Computed values

At the r2SCAN+U level, Rh2WO6 (space group P42/mnm) shows a shear modulus of elasticity of 92 GPa and a Young modulus of 246 GPa.